First-principles data

formula; space group; system; functional; remark; result
silver tungsten oxide (Ag₂W₂O₇); P-1, #2; cobalt-on-silver substitution (Co_Ag) (site 1 of 2), substituted fraction x = 1/8; r2SCAN; -; "total magnetic moment per cell 2.043 μB; maximum atom-resolved spin moment 2.168 μB"
iridium cobalt germanide (IrCoGe₂); Fm-3m, #225; (110) face, film thickness 6.3 Å; PET-OMat-S (machine-learned potential); -; specific surface energy 0.57 J m⁻²
niobium iridium palladium silicide (Nb₄IrPd₃Si₄); Pm, #6; germanium-on-silicon substitution (Ge_Si) (site 4 of 4), substituted fraction x = 1/8; optB88-vdW; doubtful: it includes the strain energy of another functional's geometry; substitution energy 0.86 eV
Hf₂CoCu₃Al₂ intermetallic; P3m1, #156; neutral aluminum-on-copper antisite (Al_Cu) (next to 3 Al, 1 Co, 3 Cu and 4 Hf), supercell size: 32 atoms, reference: pure elements; HSE06; doubtful: it includes the strain energy of another functional's geometry; E_form -0.28 eV
Co₄GaAl₃ intermetallic; Pmmm, #47; germanium-on-aluminum substitution (Ge_Al) (site 2 of 2), substituted fraction x = 1/12; LDA; -; mean density of states in a window of roughly ±0.4 eV centred on E_F 0.604 states/eV per atom
Co2HfSi2; I4/mmm; Ir substituting for Hf, 1 in 5; vdW-DF-C09; -; mean density of states in a window of roughly ±0.4 eV centred on E_F 0.575 states/eV per atom
niobium molybdenum nitride (NbMoN); P4/nmm, #129; (100) face, film thickness 10.8 Å; HISS; -; mean density of states in a window of roughly ±0.2 eV centred on E_F 0.358 states/eV per atom
SrRhO₆I; P312, #149; -; r2SCAN; -; conduction-band effective mass 0.95 m0
FeRhCu2; I-4m2; (100) surface, 3.7 Å film; HSE06; -; net magnetization 1.09 μB/atom
titanium iron ruthenium silicide (Ti₃Fe₅RuSi₃); Imm2, #44; -; PET-OMat-S+D3(BJ) (machine-learned potential); -; bulk modulus B_0 249 GPa
Cu₂GeSSe₂; Cm, #8; antimony-on-germanium substitution (Sb_Ge), substituted fraction x = 1/5; PET-OMat-S (machine-learned potential); -; substitution energy 0.29 eV
Ta₅Fe intermetallic; P4/mmm, #123; (110) face, film thickness 4.5 Å; HSE06; -; computed energy band gap 0.00 eV